Computed values

crystal	space group	functional	log moment slope with log volume	hydrostatic bulk modulus [GPa]
monoclinic Fe₂La₃Si₄	C2/m	r²SCAN	1.18	76.3
hexagonal Fe₆ScGe₆	P6/mmm	r²SCAN	0.88	133